Compound; Symmetry; Functional; Splitting of the conduction edge between the spins by G0W0 from r2SCAN with spin-orbit coupling [eV]; Band gap by G0W0 from r2SCAN with spin-orbit coupling [eV]; Margin from the conduction edge up to the lowest empty d level by G0W0 from r2SCAN with spin-orbit coupling [eV]
ilmenite-type MnGeO3; R-3; spin-polarised G0W0 from r²SCAN (with PBEsol+U's spin-orbit coupling added); 0.00; 3.72; 2.32